Simulation summary

| formula | system | functional | remark | ΔE_r (each adsorbed species calculated separately) [eV] |
|---|---|---|---|---|
| reaction Ru(acac)* + H* → Ru* + Hacac* on Al/Ru-terminated RuAl(110) | Hacac: acetylacetone (enol), acac: acetylacetonate | rev-vdW-DF2 | this method puts whole depositions too far uphill | 0.75 |